We ran MACE-MPA-0 (machine-learned potential) on InB3P2As2 (Amm2) and found that its lowest optical phonon frequency at Γ (imaginary shown as negative) is 69.33 cm^-1.
We ran rVV10 on ZrSSe (No. 11) (+1.5% isotropic strain within the (100) plane) and found that its V/N is 25.3 A^3/atom.